Simulation summary

amorphous InGaZnO4 (cooled at 3 K/ps), O atom (of a hydroxyl; neighbours Zn at 2.13 Å (which has 5 O), In at 2.21 Å (5 O), In at 2.49 Å (6 O); H at 0.970 Å; 0.97 Å from the defect) at interstitial H (charge +1; as a hydroxyl; nearest metals Zn at 2.4 Å, Zn at 2.5 Å, In at 2.6 Å, In at 2.8 Å and Ga at 3.3 Å), 1 eV broadening, energy scale calibrated to ZnO's measured peak by r2SCAN with half a core hole (remark: such values missed their lab check; a learned potential made the glass) => onset of the O K-edge absorption (where the cross-section reaches 0.25 Mb) 532.93 eV, centroid of the O K-edge absorption (over 528 to 548 eV) 539.64 eV, peak energy of the O K-edge absorption (1st of 2 peaks) 535.9 eV, peak energy of the O K-edge absorption (2nd of 2 peaks) 538.6 eV